[HSE06 on r²SCAN geometries] amorphous InGaZnO4 with a low mass density of 4.75 g cm⁻³, O atom (bonded to 2 In and 1 Zn; 2.51 Å from the defect) at interstitial H (charge -1; as H on metal; nearest metals In at 1.9 Å, Zn at 1.9 Å, In at 2.3 Å, Ga at 3.1 Å and In at 3.3 Å) (remark: such values missed their lab check; a learned potential made the glass; usually not the lowest form at this charge; includes a lasting rearrangement of the glass): NQCC C_Q for ¹⁷O = 4.01 MHz